Simulation summary

Formula & Space group & Functional & Remark & ΔE$_f$ [eV per atom] \\
\hline
orthorhombic CrSO$_3$F & Pnma, orthorhombic & PBE+U & - & -1.64 \\
thortveitite-type Cd$_2$V$_2$O$_7$ & - & GGA-PBE & - & -1.97 \\
orthorhombic Cu$_2$Co$_3$Pt & Cmmm, orthorhombic & GGA-PBEsol & - & 0.19 \\
monoclinic YSc$_4$N$_5$ & C2/m, monoclinic & DFT-LDA & - & -2.49 \\
Ir2Cu & I4/mcm & r2SCAN+rVV10 & doubtful: it includes the strain energy of another functional's geometry & 0.41 \\
hexagonal MgSnS$_2$ & P$\bar{6}$m2, hexagonal & MACE-MPA-0 (machine-learned potential) & doubtful: it includes the strain energy of another functional's geometry & -0.71 \\
ordered ReSe0.5Te1.5 & P21/m, no. 11 & r²SCAN & doubtful: it includes the strain energy of another functional's geometry & -0.08 \\
hexagonal TaSnS$_4$ & P$\bar{6}$m2, hexagonal & DFT-LDA & - & -0.70 \\
tetragonal ordered InP$_{0.5}$Sb$_{0.5}$ & P4/mmm, tetragonal & GGA-PBEsol & - & 0.09 \\
InVO4 & Cmmm & r²SCAN & doubtful: it includes the strain energy of another functional's geometry & -2.10 \\
NaCuZnTe2 & P-4m2 & GGA-PBEsol & - & -0.25 \\
Pd2Pt3 & I4/mmm & SevenNet-0 (machine-learned potential) & - & 0.00 \\
Hf3Ti2N5 & I4/mmm & GGA-PBEsol & - & -1.93 \\
monoclinic Co$_2$NiSi$_6$ & C2/c, monoclinic & vdW-DF-cx & doubtful: it includes the strain energy of another functional's geometry & -0.48 \\
trigonal ordered SnCd$_2$Se$_{1.5}$Te$_{1.5}$ & P3m1, trigonal & GGA-PBEsol & - & -0.30 \\
monoclinic IrPt$_2$NiSi$_4$ & Pm, monoclinic & r²SCAN & - & -0.68 \\